Computed values

We ran AM05 on O(N) (site 2 of 6) in trigonal Ga1 In1 N2 (space group P3m1, #156) (1 in 18) (remark: doubtful: it includes the strain energy of another functional's geometry) and found that its substitutional energy is -2.00 eV.